First-principles data

Sr2EuP2O8 [R-3m] was studied in r2SCAN+rVV10 (remark: without LO-TO splitting), where its ω_max(Γ) equals 1076 cm^-1.
Within r2SCAN meta-GGA, Ga2ZnAs2S [Imm2] is found to have a bulk modulus of 72 GPa.
Within HSE06 hybrid DFT, CH2O2F2·HF [P21] is found to have a computed Eg of 9.34 eV.
Cs2I4O11 [P21] was studied in HSE06 hybrid DFT, where its E_form equals -0.57 eV/atom.
Within r2SCAN meta-GGA, the (311) surface of spinel CdAl2O4 [Fd-3m] is found to have an E_surf of 1.37 J m⁻².
Ba2SrNi3O9 [R-3c] (temperature: 300) was studied in Boltzmann equation in r2SCAN+U+rVV10, where its κl,avg (300 K, phonon BTE, r2SCAN+U) equals 1.86 W/(m K), its smallest principal value of the lattice thermal conductivity tensor at 300 K from the Boltzmann transport equation with r²SCAN+U equals 1.57 W/(m K), its ratio of κph along the most conductive direction to that along the least conductive (300 K, Boltzmann equation, r²SCAN+U) equals 1.56, its average phonon linewidth-to-frequency ratio at 300 K from the Boltzmann transport equation with r2SCAN+U equals 3.79 % and its proportion of κ_lat due to intermode phonon tunnelling at 300 K (Boltzmann transport, r²SCAN+U) equals 25.19 %.
LiBrO3 [Pnma] was studied in r2SCAN meta-GGA, where its E_form equals -0.63 eV/atom. As measured, LiBrO3 (phase not stated) has a formation enthalpy of -347 kJ/mol, or -0.7193 eV/atom (298 K).
Ge2SiAs3 [C2/m] was studied in r2SCAN+rVV10, where its mean atomic volume equals 23.4 Å³ per atom.